First-principles data

When an MFM capacitor at V = 0 (film: Pca21 Hf0.5Zr0.5O2 (001), both electrodes: RuO2 (100) with O termination) (8 cation planes thick, ordered alloy, rutile RuO2 strained to fit the film, abrupt single-domain model, polarization counted from cubic fluorite, with 1/2 H added for each outermost cation at its top interface, polarized toward the top interface, at the interface that the polarization points toward) is calculated with r2SCAN+rVV10 (remark: not checked against measurements; an electrode reconstructed; the film reconstructed here), the 2D density of H(film)···O(electrode) close contacts is 1.3 per nm², the min. contact length (film H to electrode O) is 0.98 Å, the mean separation of film H and electrode O atoms in contact across the interface is 0.98 Å, the 2D density of O(film)···Ru(electrode) close contacts is 6.3 per nm², the min. contact length (film O to electrode Ru) is 1.98 Å and the mean separation of film O and electrode Ru atoms in contact across the interface is 2.04 Å.